First-principles data

Crystal, Functional, Remark, Result
"AlInAs2(112) [zincblende (110)]/AgInS2(110) interface, fit 3", r2SCAN+rVV10 with dielectric-dependent hybrid r2SCAN band edges, not checked against measurements, VBM of the film relative to the substrate 0.86 eV; CBM of the film relative to the substrate 0.70 eV
Y2Ti2O7(100) deposited on ferroelectric orthorhombic HfO2(100), r2SCAN+rVV10, -, work of separation per unit area 2.06 J/m^2; minimum atom–atom distance between film and substrate 1.98 Å; interfacial dipole energy -0.76 eV
NbB on AlGaSb2(001), r²SCAN, -, interfacial energy 1.53 J/m^2
rhombohedral BaTiO3(11-20)/MgAl2O4(110) interface, r2SCAN+rVV10 with HSE06 band edges, -, VBM of the film relative to the substrate 0.36 eV; CBM of the film relative to the substrate -3.25 eV